DFT results

Crystal  Symmetry  Theory  Result
LaIr3Al2  P6/mmm, No. 191  r²SCAN  imaginary dielectric function ε2 (interband only) at 3 eV 10; imaginary dielectric function ε2 (interband only) at 5 eV 5.2
Sc2BC2  I4/mmm, No. 139  r²SCAN  imaginary dielectric function ε2 (interband only) at 0.5 eV 10; imaginary dielectric function ε2 (interband only) at 0.75 eV 7.7; imaginary dielectric function ε2 (interband only) at 1 eV 8.7; imaginary dielectric function ε2 (interband only) at 1.25 eV 11; imaginary dielectric function ε2 (interband only) at 1.5 eV 9.8; imaginary dielectric function ε2 (interband only) at 2 eV 8.9
Mg2Ga  P-62m, No. 189  r²SCAN  imaginary dielectric function ε2 (interband only) at 0.5 eV 37; imaginary dielectric function ε2 (interband only) at 0.75 eV 38; imaginary dielectric function ε2 (interband only) at 1 eV 44; imaginary dielectric function ε2 (interband only) at 1.25 eV 35; imaginary dielectric function ε2 (interband only) at 1.5 eV 55; imaginary dielectric function ε2 (interband only) at 2 eV 44
ScPd8Te2  Immm, No. 71  r²SCAN  imaginary dielectric function ε2 (interband only) at 3 eV 13; imaginary dielectric function ε2 (interband only) at 5 eV 7.3
Ca2Ag3Ge  Fmmm  r²SCAN  imaginary dielectric function ε2 (interband only) at 3 eV 5.7; imaginary dielectric function ε2 (interband only) at 5 eV 4.2
Mg8In2Ga3  Cmmm, No. 65  r²SCAN  imaginary dielectric function ε2 (interband only) at 0.5 eV 79; imaginary dielectric function ε2 (interband only) at 0.75 eV 33; imaginary dielectric function ε2 (interband only) at 1 eV 23; imaginary dielectric function ε2 (interband only) at 1.25 eV 29; imaginary dielectric function ε2 (interband only) at 1.5 eV 35; imaginary dielectric function ε2 (interband only) at 2 eV 28
hexagonal perovskite BaVS3  -  r²SCAN  imaginary dielectric function ε2 (interband only) at 3 eV 4.8; imaginary dielectric function ε2 (interband only) at 5 eV 4.9
RuIr  P-6m2, No. 187  r²SCAN  imaginary dielectric function ε2 (interband only) at 3 eV 30; imaginary dielectric function ε2 (interband only) at 5 eV 9.3